Computed values

Calculations on the Al$_{\mathrm{Sn}}$ defect in BiSnAu (space group P3m1, No. 156) (1 of 9 replaced) with DFT-PBEsol yield a substitution energy E$_{sub}$ of 0.21 eV. Calculations on a neutral S vacancy (5-fold site) in Sn4S5 (space group I4/m) (36-atom cell) with DFT (r2SCAN) yield an average outward movement of the atoms coordinating the defect site of -0.067 angstrom and a maximum host-atom displacement Δr$_{max}$ of 0.585 angstrom. With DFT (LDA), we obtain for AgK$_{2}$Sb (space group Cmcm, No. 63) a formation energy from the elements of -0.41 eV atom⁻¹. Calculations on AgYSrSSe$_{2}$ (space group Cmcm, No. 63) with r2SCAN+rVV10 yield a volume per atom of 24.2 Å^3/atom. Calculations on a (10$\bar{1}$0) surface slab of Ga$_{3}$RhY$_{2}$ (film thickness ~14 Å, plane indexed on the ordered lattice, Pb replacing the outermost Ga atoms) with hybrid DFT (HSE06) yield an electronic DOS in a window of about ±0.2 eV centered on the Fermi energy of 0.308 states/eV per atom. With r2SCAN+D3(BJ), we obtain for a sheet of Mo2ReS5Te (space group Cm) (1 layer) a formation energy from the elements of -0.65 eV atom⁻¹. With hybrid DFT (HSE06), we obtain for the V$_{\mathrm{As}}$[0] defect (site 2 of 3) in Al$_{3}$InPAs$_{3}$ (space group P3m1, No. 156) (32 atoms per supercell, pure elements as reference) (remark: doubtful: it includes the strain energy of another functional's geometry) a formation enthalpy of 4.38 eV. With hybrid DFT (HSE06), we obtain for the As$_{\mathrm{Si}}$ defect in Ti$_{5}$Si$_{2}$Bi (space group Fmmm, No. 69) (1 of 8 replaced) an electronic DOS in a window of about ±0.4 eV centered on the Fermi energy of 0.652 states/eV per atom. Calculations on the Ba$_{\mathrm{i}}$[0] defect in Au$_{6}$PdBa$_{2}$Si (space group R$\bar{3}$m, No. 166) (30 atoms per supercell, pure elements as reference) with DFT (r2SCAN) yield a formation enthalpy of 0.28 eV. With DFT-PBEsol, we obtain for Cl substituting for F (site 3 of 3) in Mg2AgF5 (space group Cmcm) (1 in 30) a substitution energy E$_{sub}$ of 2.20 eV. Calculations on MgPt3O8 (space group R-3m) with B3LYP yield a theoretical width of the largest electronic gap close to E$_{F}$ of 2.177 eV and a theoretical energy gap between occupied and unoccupied states of 0.291 eV. With r2SCAN+rVV10, we obtain for In2MnZr2S6 (space group C2/m) (remark: not the ground state) a highest spin moment of any atom of 4.434 Bohr magnetons. Calculations on a (010) slab of Nb$_{2}$TaSc$_{3}$C$_{6}$ (space group C2/m, No. 12) (4.8 Å thick layer) with DFT (r2SCAN) yield a WF of 3.82 eV. Calculations on Nb substituting for Ta in TaNi3 (space group P63/mmc) (1 in 6) with DFT-PBEsol yield an electronic DOS in a window of about ±0.4 eV centered on the Fermi energy of 0.533 states/eV per atom. With DFT (r2SCAN), we obtain for RuCoCu2 (space group P4/mmm) an electronic DOS in a window of about ±0.4 eV centered on the Fermi energy of 0.734 states/eV per atom, a spin polarisation near the Fermi level of -12.48 % and a highest spin moment of any atom of 2.030 Bohr magnetons. With EAM (force field), we obtain for the (11-20) surface of PtAuAg2 (space group R-3m) (8.4 Å film) a surface energy σ of 1.42 J/m^2. Calculations on a (11$\bar{2}$0) surface slab of GdB$_{2}$ (~8 Å thick, outermost Gd replaced by Y) with HISS yield a WF of 3.03 eV. Calculations on the Ba$_{\mathrm{Sr}}$ defect in Pd$_{3}$TiSr$_{2}$As$_{4}$ (space group P$\bar{4}$m2, No. 115) (x_Ba = 10%) with DFT-PBEsol yield an electronic DOS in a window of about ±0.4 eV centered on the Fermi energy of 0.467 states/eV per atom. Calculations on the (110) surface of Ca2YAg (space group P4mm) (10.3 Å film) with MACE-MPA-0 (machine-learned potential) yield a surface energy σ of 0.55 J/m^2. Calculations on the Cl$_{\mathrm{Se}}$ defect (next to 3 Cd and 1 Zn) in ZnCd$_{3}$Se$_{2}$Te$_{2}$ (space group Pm, No. 6) (1 of 8 replaced) with hybrid DFT (HSE06) (remark: doubtful: it includes the strain energy of another functional's geometry) yield a substitution energy E$_{sub}$ of 1.09 eV. With hybrid DFT (HSE06), we obtain for the V$_{\mathrm{Zn}}$[0] defect (3-fold site) in Zn$_{3}$LaN$_{3}$ (space group P6$_{3}$/mmc, No. 194) (cell size N$_{atoms}$ = 42) a theoretical width of the largest electronic gap close to E$_{F}$ of 0.932 eV, a theoretical energy gap between occupied and unoccupied states of 0.174 eV, a M$_{tot}$ per cell of 1.998 Bohr magnetons and a highest spin moment of any atom of 0.447 Bohr magnetons. With vdW-DF2, we obtain for WTa$_{2}$HfC$_{4}$ (space group Cm, No. 8) a volume per atom of 11.9 Å^3/atom. With mBEEF, we obtain for a (100) slab of ordered Sr$_{0.8}$Ca$_{0.2}$S (space group I4/mmm, No. 139) (4.2 Å thick layer) (remark: doubtful: it includes the strain energy of another functional's geometry) a surface energy σ of 0.73 J/m^2. With HSEsol, we obtain for a (010) slab of MnNaRb$_{2}$O$_{4}$ (space group P2$_{1}$/m, No. 11) (14.9 Å thick layer) an electron affinity χ of 2.09 eV. Calculations on VWRu2Ni4Si10 (space group C2) with DFT-PBEsol yield a formation energy from the elements of -0.38 eV atom⁻¹. With BLYP, we obtain for the V$_{\mathrm{Cu}}$[0] defect in CuMg$_{3}$Sr (space group P2$_{1}$/m, No. 11) (60 atoms per supercell, pure elements as reference) (remark: doubtful: it includes the strain energy of another functional's geometry) a formation enthalpy of 0.64 eV. With hybrid DFT (HSE06), we obtain for a (11$\bar{2}$0) slab of Al$_{3}$AgNi$_{2}$ (space group P3m1, No. 156) (6.9 Å thick layer) a theoretical band gap of 0.00 eV. With DFT-PBEsol, we obtain for the Ge$_{\mathrm{Al}}$ defect (site 4 of 4) in Al$_{4}$In$_{2}$N$_{3}$P$_{3}$ (space group P3m1, No. 156) (1 of 12 replaced) (remark: doubtful) a substitution energy E$_{sub}$ of 1.25 eV. Calculations on Ba4Ir2O9 (space group P-3m1) with hybrid DFT (HSE06) yield an electronic DOS in a window of about ±0.4 eV centered on the Fermi energy of 0.165 states/eV per atom, a spin polarisation near the Fermi level of -99.99 % and a highest spin moment of any atom of 0.981 Bohr magnetons. With DFT (r2SCAN), we obtain for the (100) surface of MoCo2Ni (space group I-4m2) (7.1 Å film) a magnetic moment of 0.72 μB per atom. With HISS, we obtain for a (110) slab of Zn$_{4}$Pt$_{5}$Fe (space group P4/mmm, No. 123) (7.9 Å thick layer) a WF of 4.73 eV. Calculations on the V$_{\mathrm{Ni}}$[0] defect (site 4 of 4) in Al$_{6}$Ni$_{4}$CoRh (space group Pmm2, No. 25) (24 atoms per supercell, pure elements as reference) with SevenNet-0 (machine-learned potential) yield a formation enthalpy of 1.02 eV.